First-principles data

* Ti-V-Ir compound Ti₃V₃Ir₂ [R32]: OFR2 (remark: doubtful: it includes the strain energy of another functional's geometry) formation energy -0.55 eV/atom
* Y-Co-In-Ga compound Y₄Co₂InGa₃ [Cm]: DFT-LDA density of states N(E) averaged over approximately EF ± 0.2 eV 0.886 states/eV per atom